Computed values

A neutral Sr-on-Y antisite (Sr_Y) (6-fold site) in rhombohedral CaS8SrY4 (space group R3m) (periodic cell with 28 atoms) was studied in r2SCAN, where its average nearest-neighbor outward relaxation at the defect site equals 0.157 angstrom and its largest displacement of a host atom equals 0.185 angstrom. orthorhombic MoTa5 (0 1 0) (space group Cmmm) (13.8-Å-thick slab) was studied in PBEsol, where its surface energy per unit area equals 2.7 J m-2. tetragonal F3KLi2 (1 0 0) (space group I4/mmm) (9.4-Å-thick slab) was studied in LDA, where its electron affinity equals 1.3 eV. rhombohedral Sc2Y3 (11-20) (space group R-3m) (3.4-Å-thick slab) was studied in PET-OMat-S (machine-learned potential), where its surface energy per unit area equals 1.2 J m-2. monoclinic Pd2Sn3Sr3 (0 1 0) (space group C2/m) (9.3-Å-thick slab) was studied in PET-MAD-S 1.6 (machine-learned potential), where its surface energy per unit area equals 1.0 J m-2. monoclinic Se2SnTe2Ti (space group P2/m) was studied in r²SCAN+D3(BJ), where its formation energy per atom equals -0.6 eV/atom. tetragonal B2V3 (space group P4/mbm) was studied in PBEsol, where its density of states within about 0.4 eV of the Fermi energy equals 0.394 states/eV per atom. A sheet of 4H-PbI2 (space group P63mc) (4 layers) was studied in r²SCAN+rVV10, where its electron affinity equals 3.8 eV. orthorhombic AgAu2In2 (space group Pmmn) was studied in HSE06, where its density of states within about 0.2 eV of the Fermi energy equals 0.283 states/eV per atom. Within r²SCAN+SOC, orthorhombic Au2BiSn (1 0 0) (space group Pmmn) (8.8-Å-thick slab) is found to have a WF of 4.4 eV. monoclinic BaScTe3 (1 1 0) (space group C2/m) (11.0-Å-thick slab) was studied in PET-OMAD-S+D3(BJ) (machine-learned potential), where its surface energy per unit area equals 0.5 J m-2. orthorhombic CaH4Pt (0 0 1) (space group Immm) (10.2-Å-thick slab) was studied in r²SCAN+rVV10+SOC, where its theoretical energy band gap equals 1.7 eV. In experiments on bulk In2S3 (β, I41/amd), the band gap is 2.0 eV. rhombohedral indium sulfide (11-20) (space group R-3c) (6.6-Å-thick slab) was studied in HSE12s, where its theoretical energy band gap equals 1.9 eV. A two-dimensional (2D) nanosheet of orthorhombic C2N2H5Cl (space group Cmc21) (3 ML) was studied in rSCAN (remark: doubtful), where its ionization energy equals 7.8 eV. Within PBEsol, P substituting for Ge (site 9 of 12) in SnGe12Si3 (space group Pm) (1 in 24) is found to have a substitutional energy of 0.3 eV. tetragonal Ga4Rh (0 0 1) (space group P-421c) (13.0-Å-thick slab) was studied in r2SCAN, where its WF equals 4.6 eV. Within PET-OMat-S (machine-learned potential), orthorhombic Pb6SSe2Te3 (space group Pmm2) is found to have a maximum phonon frequency at Γ (simulation cell) of 173.3 cm-1. Within LDA, MgNi2Al (space group Fm-3m) is found to have a density of states within about 0.2 eV of the Fermi energy of 0.546 states/eV per atom and a mean Fermi speed of 5.995 10⁵ m/s. BaIrO3 (space group C2/c) was studied in PBEsol, where its density of states within about 0.4 eV of the Fermi energy equals 0.596 states/eV per atom. A Sr substitutional on In (Sr_In) in indium antimonide-I (1 out of 16) was studied in r²SCAN+D3(BJ) (remark: doubtful), where its cell spin magnetic moment equals 0.000 Bohr magnetons and its maximum spin magnetic moment on a single atom equals 0.000 Bohr magnetons. A neutral Si-on-Cl antisite (Si_Cl) (site 1 of 2) in orthorhombic silicon dichloride (space group Pnma) (periodic cell with 24 atoms) was studied in r²SCAN+D3(BJ), where its theoretical largest energy gap near the Fermi level equals 0.812 eV and its theoretical energy gap between occupied and unoccupied states equals 0.178 eV. Ru2Ni3Pt5Pd2 (space group Imm2) was studied in HSE12 (remark: doubtful: the cells may be in different spin or electronic states, so their differences needn't come from the stated change), where its density of states within about 0.4 eV of the Fermi energy equals 0.443 states/eV per atom. tetragonal Ir2Rh (1 1 0) (space group P4/mmm) (7.6-Å-thick slab) was studied in r2SCAN, where its WF equals 5.5 eV. Within PET-MAD-S 1.6 (machine-learned potential), a neutral Ne interstitial (Ne_i) in hexagonal BaNi3Zn2 (space group P6/mmm) (vs. pure elements, 36 atoms/cell) is found to have a formation energy E_f of 1.8 eV.